Simulation summary

Fm-3m Rh(110) on Pnnm NiSb2(010), fit 2 by r2SCAN+rVV10 → work of separation 3.38 J/m², shortest distance across 2.56 Å, contact potential -0.0497 eV